DFT results

CaHg2Zn3 (space group P6/mmm, No. 191)
functional: GGA-PBEsol
volume: 20 Å³/atom